DFT results

When Fe1 La2 (space group Pnma) is calculated with DFT (r2SCAN), the field gradient Vzz (Fe) is -5.90 ×10²¹ V/m² and the field gradient's asymmetry (Fe) is 0.79.
We ran DFT (r2SCAN) on ordered PtIn0.5Ga0.5 (space group Pmmn) and found that its width of hyperbolic range is 0.00 eV and its mean interband ε2 from 800 to 2500 nm is 20.
When Bi2CmO4Cl (space group P4/mmm) is calculated with DFT (r2SCAN), the sizes of spin moments (with spin-orbit coupling, Cm) is 6.30 μB.
When Ag7 S1 Se3 (space group Cm) is calculated with DFT (r2SCAN), the theoretical band gap is 0.00 eV.
We ran DFT (r2SCAN) on YScAu6 (space group Pmm2) and found that its theoretical band gap with spin-orbit coupling is 0.00 eV.
When Cu2 Fe1 Ni4 (space group C2/m) is calculated with DFT (r2SCAN), the nearest neighbours (Ni–Ni) is 2.43 Å, the nearest neighbours (Cu–Cu) is 2.46 Å and the nearest neighbours (Fe–Ni) is 2.47 Å.
When Au1 Cu1 Pd3 (space group C2/c) is calculated with hybrid DFT (HSE06), the theoretical band gap is 0.00 eV.
We ran r2SCAN+rVV10 on C18H16BrNO2 (space group P-1) and found that its distance to the next valence band is 0.00 eV.